Simulation summary

one zinc atom on an unsupported 1T-phase TiS2 monolayer with one sulfur vacancy on the upper side, adsorption from the upper side, relaxed by r2SCAN+rVV10 (remark: this method missed its lab check) -> height above the sheet's mid-plane 1.70 Å
Pb adatom on a free-standing h-BN monolayer with a 21.8° 5-7 grain boundary with N-N bonds, adsorbed from below by r2SCAN+rVV10 (remark: this method missed its lab check) -> height above the sheet's mid-plane -2.22 Å
single F atom on free-standing 1L h-BN with a 21.8° 5–7 tilt grain boundary and B–B bonds, where it lands from below, the relaxed defect's two sides differing and one being called the upper by r2SCAN+rVV10 -> height above the sheet's mid-plane -1.80 Å, Bader charge of F -0.83 e, magnetic moment in the PAW sphere of F 0.07 μB, shortest distance from the guest F to the sheet's B 1.40 Å, largest displacement of an atom of the sheet 1.29 Å, net spin moment 1 μB
one Pb atom on free-standing monolayer 1H-MoTe2 with O in place of one Te of the upper face, at the transition state for passing through by r2SCAN+rVV10 (remark: the saddle is unconfirmed) -> height above the sheet's mid-plane -1.94 Å, Bader charge of Pb 0.29 e, shortest Pb-Te distance 2.66 Å, shortest Pb-Mo distance 2.93 Å, deformation energy of the sheet 6.62 eV
one K atom on free-standing monolayer 1H-MoSe2 with a vacancy of one Mo and three of its Se neighbours (cut from the upper face), at the transition state for passing through by r2SCAN+rVV10 -> height above the sheet's mid-plane -0.51 Å, Bader charge of K 0.73 e, Hirshfeld moment of K 0.02 μB, net spin moment 1 μB, shortest K-Se distance 2.88 Å, shortest K-Mo distance 3.27 Å
one rhenium atom on an unsupported 1T-phase PtS2 monolayer with one sulfur vacancy on the upper side, adsorbed from below by r2SCAN+rVV10 (remark: this method missed its lab check) -> height above the sheet's mid-plane -2.43 Å
lone Cd adatom on a suspended h-BN sheet, one layer thick, with one SW defect, adsorption from the upper side, relaxed by r2SCAN+rVV10 (remark: this method missed its lab check; the atom heals the defect) -> height above the sheet's mid-plane 3.30 Å
lone Re adatom on a suspended h-BN sheet, one layer thick, with one SW defect, at the transition state for crossing the sheet by r2SCAN+rVV10 -> height above the sheet's mid-plane -0.21 Å, Bader charge of Re 0.59 e, Hirshfeld moment of Re 0.56 μB, net spin moment 1 μB, shortest Re-N distance 1.94 Å, shortest Re-B distance 1.96 Å